Ti<sub>3</sub>Ni<sub>4</sub> (R-3), Ta<sub>Ni</sub> (14-fold site), 1 in every 16 substituted / r²SCAN / a-axis length: 11.19 Å / lattice constant c: 5.077 Å / average distance from the dopant site to its 14 nearest neighbors: 2.784 Å / volume change per atom: 2.029 %
Fe<sub>5</sub>Ni<sub>6</sub>Ge (Immm), (0 0 1) surface, 10.5 Å thick film / PBEsol+DMFT / maximum PM-phase persistent d-shell moment: 2.717 μB / highest instantaneous on-site magnetic moment of the d electrons: 2.864 μB
Au<sub>3</sub>Zn<sub>13</sub> (Amm2) / r²SCAN / a-axis length: 7.756 Å / cell length b: 7.755 Å / lattice constant c: 7.871 Å
LiHfPtAl (F-43m), Cd<sub>Al</sub>, 1 in every 8 substituted / optB88-vdW (remark: doubtful: it includes the strain energy of another functional's geometry) / substitution energy E<sub>sub</sub>: 1.6 eV
ScMo<sub>2</sub>Al<sub>2</sub>In<sub>2</sub> (Imm2) / LDA / enthalpy of formation: -0.2 eV per atom
HfSTe (P3m1), sheet, 3 layers / HSE12s / VBM depth below vacuum: 5.0 eV
AgHg<sub>2</sub>InSeS<sub>3</sub> (Cm) / r²SCAN / mass density: 6.338 g/cm^3 / average nearest-neighbour interatomic distance: 2.525 Å / a-axis length: 8.452 Å / cell length b: 8.442 Å / lattice constant c: 7.213 Å / conventional-cell β: 125.6 degrees
In<sub>2</sub>Al<sub>2</sub>AsSb<sub>3</sub> (P1) / PET-OMAD-S+D3(BJ) (machine-learned potential) / VRH shear modulus G: 23.51 GPa / modulus of elasticity (Hill average): 61.40 GPa / Hill-averaged Poisson ratio: 0.306 / empirical Vickers hardness estimate: 3.550 GPa / v<sub>L</sub> (polycrystal): 4.029 km/s / polycrystalline transverse sound velocity: 2.131 km/s
In<sub>2</sub>Ga<sub>2</sub>PAs<sub>3</sub> (Pm), P<sub>In</sub><sup>×</sup> (site 2 of 4), supercell size: 32 atoms, reference: pure elements / r²SCAN (remark: doubtful) / defect formation energy: 2.4 eV
YScIr (P-62m) / HSE06 / calculated bandgap energy: 0.0 eV
SrNi<sub>4</sub>SbAs<sub>2</sub> (P4/mmm), Sr<sub>i</sub><sup>×</sup>, 32 atoms per supercell / HSEsol / density of states within about 0.4 eV of the Fermi energy: 0.554 states/eV per atom
FeCo4Ni (P3m1) / MEAM (force field) (remark: without LO-TO splitting) / top zone-centre optical mode: 300 cm⁻¹